formula  space group  system  theory  remark  result
TiNbNi  Ima2  (010) slab, t_film = 9.1 Å  optB88-vdW  -  density of electronic states g(E) within roughly 0.2 eV on either side of the Fermi level 1.246 states/eV per atom
AuInSn2  R3m  (11-20) surface, 8.7 Å film  LDA  doubtful  density of electronic states g(E) within roughly 0.2 eV on either side of the Fermi level 0.382 states/eV per atom
SrCa2Au3  P4/mmm  (101) slab, t_film = 3.4 Å  rev-vdW-DF2  -  density of electronic states g(E) within roughly 0.2 eV on either side of the Fermi level 0.708 states/eV per atom
SrMg2Y  P4/mmm  (110) slab, t_film = 5.6 Å  optB88-vdW  -  density of electronic states g(E) within roughly 0.2 eV on either side of the Fermi level 1.017 states/eV per atom
TiNi2Cu  Pmmn  (100) slab, t_film = 4.2 Å  HSE12s  -  density of electronic states g(E) within roughly 0.2 eV on either side of the Fermi level 0.374 states/eV per atom
NiCu2Al  R3m  -  HSE06  -  density of electronic states g(E) within roughly 0.2 eV on either side of the Fermi level 0.258 states/eV per atom; mean magnitude of the group velocity on the Fermi surface 8.642 10⁵ m/s
MnSbTe  P21/c  (001) slab, t_film = 5.9 Å  WC  -  density of electronic states g(E) within roughly 0.2 eV on either side of the Fermi level 0.469 states/eV per atom; spin polarization ratio near the Fermi energy 8.24 %; highest spin moment of any atom 2.893 μB
Ta4SiSe8  F-43m  (001) slab, t_film = 5.2 Å  r²SCAN+SOC  -  density of electronic states g(E) within roughly 0.2 eV on either side of the Fermi level 0.519 states/eV per atom